Computed values

hexagonal intermetallic YPd₂Ga in P6₃/mmc, #194, at 9 GPa | r2SCAN | lattice constant a 4.284 Å | lattice constant c 8.759 Å | density 8.861 g/cm³ | mean distance to the nearest neighbour 2.651 Å | mean distance from the Ga site to its 6 nearest neighbours 2.574 Å
rhombohedral potassium samarium telluride KSmTe₂ in R3̄m, #166 | PBEsol | lattice constant a 4.558 Å | lattice constant c 24.09 Å | density 5.113 g/cm³ | mean distance to the nearest neighbour 3.225 Å
trigonal Zn₃S₂Se in P3m1, #156, biaxially strained by +1.5% in the (0001) plane | PBEsol | lattice constant a 3.912 Å | lattice constant c 9.361 Å | density 4.541 g/cm³ | mean distance to the nearest neighbour 2.346 Å | shortest distance from Se to its first shell of neighbours 2.419 Å | longest distance from Se to its first shell of neighbours 2.443 Å
orthorhombic Ga₂SSe₂ in Imm2, #44 | HSE06 | lattice constant a 3.847 Å | lattice constant b 11.43 Å | lattice constant c 5.607 Å | density 4.440 g/cm³ | mean distance to the nearest neighbour 2.307 Å | mean distance from Ga to its 4 nearest neighbours 2.394 Å
Cu2CdSiS2Se2 in Fmm2, at 1 GPa | HSE06 | lattice constant a 7.864 Å | lattice constant b 7.936 Å | lattice constant c 10.63 Å | density 4.904 g/cm³ | mean distance to the nearest neighbour 2.274 Å | shortest distance from Cd to its first shell of neighbours 2.576 Å
monoclinic potassium calcium tin oxide K₂CaSnO₄ in P2/m, #10 | r2SCAN | lattice constant a 5.836 Å | lattice constant b 3.333 Å | lattice constant c 6.429 Å | density 4.195 g/cm³ | mean distance to the nearest neighbour 2.286 Å | β of the conventional cell 107.7 °
hexagonal iridium aluminum silicide IrAl₆Si₂ in P6̄2m, #189 | r2SCAN | lattice constant a 6.665 Å | lattice constant c 3.724 Å | density 4.756 g/cm³ | mean distance to the nearest neighbour 2.530 Å
tetragonal intermetallic TiAg₂ in P4/nmm, #129 | r2SCAN | lattice constant a 2.932 Å | lattice constant c 11.98 Å | density 8.496 g/cm³ | mean distance to the nearest neighbour 2.856 Å
tetragonal intermetallic Nb₄Mo in I4/m, #87, biaxially strained by +0.5% in the (001) plane | r2SCAN | lattice constant a 7.382 Å | lattice constant c 3.222 Å | density 8.842 g/cm³ | mean distance to the nearest neighbour 2.789 Å | shortest distance from Nb to its first shell of neighbours 2.789 Å | longest distance from Nb to its first shell of neighbours 3.365 Å
Sr3Ca3SnS8 in R-3m, -3% uniaxial strain along [11-20] | r2SCAN | lattice constant a 8.154 Å | lattice constant c 20.66 Å | density 3.237 g/cm³ | mean distance to the nearest neighbour 2.752 Å | shortest distance from S to its first shell of neighbours 2.607 Å | longest distance from S to its first shell of neighbours 2.990 Å
rhombohedral ordered Cd₀.₂Zn₀.₈S₀.₄Te₀.₆ in R3m, #160, biaxially strained by +1.6% in the (101̄0) plane | HSE06 | lattice constant a 4.193 Å | lattice constant c 52.32 Å | density 5.063 g/cm³ | mean distance to the nearest neighbour 2.502 Å | shortest distance from S to its first shell of neighbours 2.357 Å | longest distance from S to its first shell of neighbours 2.587 Å
tetragonal Sr₅OSe₄ in I4/mmm, #139, at 1 GPa | HSE06 | lattice constant a 4.320 Å | lattice constant c 29.88 Å | density 4.587 g/cm³ | mean distance to the nearest neighbour 2.859 Å | mean distance from the O site to its 6 nearest neighbours 2.892 Å
orthorhombic ordered Mg₀.₆Zn₀.₄O in Immm, #71, at 2 GPa | r2SCAN | lattice constant a 2.984 Å | lattice constant b 4.210 Å | lattice constant c 14.90 Å | density 5.034 g/cm³ | mean distance to the nearest neighbour 2.090 Å | shortest distance from Zn to its first shell of neighbours 2.105 Å
monoclinic Hf₂TiSSe₅ in Cm, #8 | r²SCAN+D3(BJ) | lattice constant a 13.77 Å | lattice constant b 3.669 Å | lattice constant c 8.815 Å | density 6.471 g/cm³ | mean distance to the nearest neighbour 2.569 Å | β of the conventional cell 106.5 °
trigonal Cd₂OS in P3m1, #156, at 2 GPa | r2SCAN | lattice constant a 3.822 Å | lattice constant c 6.316 Å | density 5.671 g/cm³ | mean distance to the nearest neighbour 2.268 Å | shortest distance from O to its first shell of neighbours 2.170 Å | longest distance from O to its first shell of neighbours 2.273 Å
tetragonal ordered Ba₀.₅Ca₀.₅Sr₂InO in I4/mmm, #139 | r2SCAN | lattice constant a 7.302 Å | lattice constant c 10.50 Å | density 4.683 g/cm³ | mean distance to the nearest neighbour 2.782 Å | shortest distance from Sr to its first shell of neighbours 2.587 Å | longest distance from Sr to its first shell of neighbours 2.587 Å
tetragonal ordered Mg₀.₅Cd₀.₅Te in P4̄m2, #115 | r2SCAN | lattice constant a 4.611 Å | lattice constant c 6.484 Å | density 4.722 g/cm³ | mean distance to the nearest neighbour 2.807 Å | shortest distance from Mg to its first shell of neighbours 2.795 Å | longest distance from Mg to its first shell of neighbours 2.795 Å
tetragonal CeTeCl in P4/nmm, #129 | PBEsol | lattice constant a 4.406 Å | lattice constant c 8.136 Å | density 6.374 g/cm³ | mean distance to the nearest neighbour 3.039 Å
tetragonal indium gallium antimonide In₂Ga₅Sb₇ in I4̄m2, #119 | r2SCAN | lattice constant a 4.429 Å | lattice constant c 43.69 Å | density 5.543 g/cm³ | mean distance to the nearest neighbour 2.691 Å
tetragonal intermetallic V₂Pd in P4/nmm, #129 | r2SCAN | lattice constant a 2.971 Å | lattice constant c 9.381 Å | density 8.352 g/cm³ | mean distance to the nearest neighbour 2.569 Å | shortest distance from Pd to another atom 2.581 Å
rhombohedral zirconium sulfide ZrS₂ in R3̄m, #166, biaxially strained by -2% in the (0001) plane | r²SCAN+D3(BJ) | lattice constant a 3.599 Å | lattice constant c 35.74 Å | density 3.860 g/cm³ | mean distance to the nearest neighbour 2.547 Å | shortest distance from Zr to its first shell of neighbours 2.547 Å | longest distance from Zr to its first shell of neighbours 2.547 Å [lab value: unstrained ZrS2 (P-3m1): density 3.78 g/cm³]
tetragonal GaPSe₄ in P4̄2c, #112, at 1 GPa | HSE06+D3 | lattice constant a 6.043 Å | lattice constant c 8.827 Å | density 4.292 g/cm³ | mean distance to the nearest neighbour 2.247 Å | shortest distance from Se to its first shell of neighbours 2.217 Å | longest distance from Se to its first shell of neighbours 2.400 Å
rhombohedral magnesium indium gallium oxide MgInGaO₄ in R3m, #160, biaxially strained by -2% in the (0001) plane | r2SCAN | lattice constant a 3.276 Å | lattice constant c 25.77 Å | density 5.676 g/cm³ | mean distance to the nearest neighbour 1.972 Å | shortest distance from O to its first shell of neighbours 1.892 Å | longest distance from O to its first shell of neighbours 2.176 Å
Ru2Si in Fm-3m | PBEsol | lattice constant a 5.568 Å | density 8.858 g/cm³ | mean distance to the nearest neighbour 2.411 Å | shortest distance from Si to its first shell of neighbours 2.411 Å | longest distance from Si to its first shell of neighbours 2.411 Å [lab value: Ru2Si (orthorhombic, Pnma): density 9.75 g/cm³]
tetragonal iron hafnium silicide Fe₄HfSi₃ in P4/mmm, #123 | r2SCAN | lattice constant a 3.990 Å | lattice constant c 5.715 Å | density 8.873 g/cm³ | mean distance to the nearest neighbour 2.424 Å | shortest distance from Fe to its first shell of neighbours 2.392 Å | longest distance from Fe to its first shell of neighbours 3.077 Å
tetragonal cerium iron germanide CeFeGe₃ in I4mm, #107, at 2.5 GPa | r2SCAN | lattice constant a 4.231 Å | lattice constant c 9.811 Å | density 7.824 g/cm³ | mean distance to the nearest neighbour 2.419 Å | shortest distance from Fe to its first shell of neighbours 2.228 Å | longest distance from Fe to its first shell of neighbours 2.299 Å [lab value: CeFeGe3 (BaNiSn3 type, I4mm) at ambient pressure: a = 4.337 Å]
orthorhombic intermetallic Au₂Cd in Immm, #71 | r2SCAN | lattice constant a 3.076 Å | lattice constant b 4.016 Å | lattice constant c 8.925 Å | mean distance from the Cd site to its 12 nearest neighbours 2.964 Å
tetragonal intermetallic Ti₃MoWAl in I4/mmm, #139 | r2SCAN | lattice constant a 4.565 Å | lattice constant c 18.48 Å | density 7.768 g/cm³ | mean distance to the nearest neighbour 2.712 Å
rhombohedral intermetallic Ta₂CoNi₃ in R3̄m, #166 | r2SCAN | lattice constant a 4.720 Å | lattice constant c 11.69 Å | density 13.18 g/cm³ | mean distance to the nearest neighbour 2.499 Å
orthorhombic strontium copper oxide SrCu₃O₄ in Cmmm, #65 | r2SCAN | lattice constant a 5.470 Å | lattice constant b 10.92 Å | lattice constant c 3.559 Å | density 5.350 g/cm³ | mean distance to the nearest neighbour 2.013 Å | shortest distance from Sr to its first shell of neighbours 2.639 Å
VRuIr2O8 in Immm | r2SCAN | lattice constant a 6.185 Å | lattice constant b 6.346 Å | lattice constant c 6.365 Å | density 8.834 g/cm³ | mean distance to the nearest neighbour 1.939 Å
orthorhombic barium gallium telluride BaGa₂Te₄ in Cccm, #66 | HSE06 | lattice constant a 6.787 Å | lattice constant b 12.15 Å | lattice constant c 12.21 Å | density 5.193 g/cm³ | mean distance to the nearest neighbour 2.770 Å | mean distance from Te to its 2 nearest neighbours 2.642 Å